First-principles data

formula; space group; theory; result
MnSnF4; C2/c; r²SCAN+U; E_form -2.6 eV atom⁻¹
TlIO4 (thallium periodate); No. 88; HSE06 hybrid DFT; "computed minimum direct band gap 3.34 eV; computed band gap with SOC 3.15 eV; computed spin-orbit-corrected direct band-gap energy 3.31 eV"
ZrNb2AlB8; P6/mmm; r2SCAN meta-GGA; "G 173 GPa; Young's modulus of elasticity 419 GPa; Poisson's ratio (μ) 0.21; crystal density 5.79 g/cm3; bulk modulus of elasticity 241 GPa; universal anisotropy factor A_U 0.65"
Cs2Sc2ZrTe6; C2/m; r²SCAN+rVV10; "Sc quadrupolar coupling constant C_Q (absolute value) 3.84 MHz; highest-frequency Sc NQR line 0.823 MHz; EFG tensor eigenvalue V_zz for Zr -1.38 ×10²¹ V/m²; EFG asymmetry parameter η at the Zr site 0.17; Zr quadrupolar coupling constant C_Q (absolute value) 5.87 MHz; highest-frequency Zr NQR line 1.75 MHz"